Computed values

Compound & Space group & Case & Method & B_0 [GPa] \\
\hline
RbLiTeO4 & I-4 & - & PBEsol & 24 \\
Sn2Cu2Pd & P-6m2 & - & LDA & 120 \\
ZnCdMgO3 & R3m & - & PBEsol & 118 \\
AgZnPd4Ca4 & C2/m & - & PBEsol & 72 \\
Sc4LaP4As & Imm2 & - & PBEsol & 92 \\
Sn4Cu2Bi & R-3m & - & SevenNet-0 (machine-learned potential) & 51 \\
InPtRh2 & I4/mmm & - & PET-MAD-S 1.6 (machine-learned potential) & 203 \\
AgAuTi4 & P4/mmm & - & PBEsol & 136 \\
GaAlZn3CdNa2Te8 & P1 & - & MACE-MPA-0 (machine-learned potential) & 30 \\
orthorhombic lead bromide & - & 4 GPa & r2SCAN & 47 \\
Cs2HgSe & Fm-3m & - & PBEsol & 16 \\
ZnHg3S3Te & Pm & - & Stillinger-Weber (force field) & 66 \\
GeHf2SiSb2 & P-4m2 & - & PET-OMat-S (machine-learned potential) & 102 \\
ScCsSeTe & R3m & - & PET-MAD-S 1.6 (machine-learned potential) & 35 \\
Al3N2P & I-4m2 & - & HSE06 & 154 \\
MoNbNi & Ima2 & - & SevenNet-0 (machine-learned potential) & 230 \\